First-principles data

Task: estimate the PBEsol, Reuss's bound at 300 K result for VMo2C2 in Cmc21.
Answer: PBEsol Reuss bulk modulus KR at 300 K 281.6 GPa

Q: What does PBEsol, Reuss's bound at 300 K give for B2 CuBe?
A: The PBEsol Reuss bulk modulus KR at 300 K is 146.9 GPa.

Q: What does PBEsol, Reuss's bound at 300 K give for K6Po2Te in I4/mmm?
A: The PBEsol Reuss bulk modulus KR at 300 K is 11.9 GPa.

Task: estimate the PBEsol, Reuss's bound at 300 K result for RbNaCdTe2 in I-4m2.
Answer: PBEsol Reuss bulk modulus KR at 300 K 15.4 GPa

Task: estimate the PBEsol, Reuss's bound at 300 K result for Li6Mg4O7 in R-3m.
Answer: PBEsol Reuss bulk modulus KR at 300 K 104 GPa

Q: What does PBEsol, Reuss's bound at 300 K give for SrVTcB6 in Imm2?
A: The PBEsol Reuss bulk modulus KR at 300 K is 208 GPa.

Q: What does PBEsol, Reuss's bound at 300 K give for K2SrP4O12 in I-4?
A: The PBEsol Reuss bulk modulus KR at 300 K is 22.6 GPa.

Q: What does PBEsol, Reuss's bound at 300 K give for NaBeAs in P4/nmm?
A: The PBEsol Reuss bulk modulus KR at 300 K is 40.3 GPa.

Q: What does PBEsol, Reuss's bound at 300 K give for ordered LiBr0.75Cl0.25 in I-42m?
A: The PBEsol Reuss bulk modulus KR at 300 K is 19.9 GPa.

Task: estimate the PBEsol, Reuss's bound at 300 K result for Na2CaZn3As4 in Imm2.
Answer: PBEsol Reuss bulk modulus KR at 300 K 41.1 GPa

Q: What does PBEsol, Reuss's bound at 300 K give for Li2LaPd2 in I4/mmm?
A: The PBEsol Reuss bulk modulus KR at 300 K is 51 GPa.

Task: estimate the PBEsol, Reuss's bound at 300 K result for Zn2Hf5O11F2 in P1.
Answer: PBEsol Reuss bulk modulus KR at 300 K 176.2 GPa

Task: estimate the PBEsol, Reuss's bound at 300 K result for GdScBe2Si2 in P-6m2.
Answer: PBEsol Reuss bulk modulus KR at 300 K 94 GPa

Q: What does PBEsol, Reuss's bound at 300 K give for ScPtGe in Pnma?
A: The PBEsol Reuss bulk modulus KR at 300 K is 128 GPa.

Task: estimate the PBEsol, Reuss's bound at 300 K result for quadruple perovskite LaCu3Mn4O12.
Answer: PBEsol Reuss bulk modulus KR at 300 K 191.5 GPa

Q: What does PBEsol, Reuss's bound at 300 K give for KAl(CO3)2 in R-3?
A: The PBEsol Reuss bulk modulus KR at 300 K is 49.6 GPa.

Task: estimate the PBEsol, Reuss's bound at 300 K result for Ba(OH)2·H2O in Pm.
Answer: PBEsol Reuss bulk modulus KR at 300 K 27.7 GPa

Q: What does PBEsol, Reuss's bound at 300 K give for Mg13TlPb5 in P3m1?
A: The PBEsol Reuss bulk modulus KR at 300 K is 34 GPa.

Q: What does PBEsol, Reuss's bound at 300 K give for Sc4Pt7Ga6 in Im-3m?
A: The PBEsol Reuss bulk modulus KR at 300 K is 155 GPa.

Task: estimate the PBEsol, Reuss's bound at 300 K result for orthorhombic perovskite CaHfO3.
Answer: PBEsol Reuss bulk modulus KR at 300 K 159 GPa

Task: estimate the PBEsol, Reuss's bound at 300 K result for NaRh2GaP in I4mm.
Answer: PBEsol Reuss bulk modulus KR at 300 K 100 GPa

Task: estimate the PBEsol, Reuss's bound at 300 K result for Th2Au2InAl in P-4m2.
Answer: PBEsol Reuss bulk modulus KR at 300 K 99 GPa

Q: What does PBEsol, Reuss's bound at 300 K give for RbNaBe2F6 in P21?
A: The PBEsol Reuss bulk modulus KR at 300 K is 22 GPa.

Task: estimate the PBEsol, Reuss's bound at 300 K result for orthorhombic TiNiSi in Pnma.
Answer: PBEsol Reuss bulk modulus KR at 300 K 179.9 GPa

Task: estimate the PBEsol, Reuss's bound at 300 K result for RhHgPb in P4/mbm.
Answer: PBEsol Reuss bulk modulus KR at 300 K 92 GPa

Q: What does PBEsol, Reuss's bound at 300 K give for alpha-LiAlO2?
A: The PBEsol Reuss bulk modulus KR at 300 K is 132 GPa.

Task: estimate the PBEsol, Reuss's bound at 300 K result for KGaTeO5 in P-1.
Answer: PBEsol Reuss bulk modulus KR at 300 K 47 GPa

Q: What does PBEsol, Reuss's bound at 300 K give for Rb2Pt3Se4 in Fmmm?
A: The PBEsol Reuss bulk modulus KR at 300 K is 14.3 GPa.

Q: What does PBEsol, Reuss's bound at 300 K give for U3Zr2Ir15 in P4/mmm?
A: The PBEsol Reuss bulk modulus KR at 300 K is 291 GPa.

Q: What does PBEsol, Reuss's bound at 300 K give for Ca2Pd4GeAs in Pmn21?
A: The PBEsol Reuss bulk modulus KR at 300 K is 98 GPa.

Q: What does PBEsol, Reuss's bound at 300 K give for CuAlPN3 in C2221?
A: The PBEsol Reuss bulk modulus KR at 300 K is 210.6 GPa.

Q: What does PBEsol, Reuss's bound at 300 K give for CoPS in Pca21?
A: The PBEsol Reuss bulk modulus KR at 300 K is 172.1 GPa.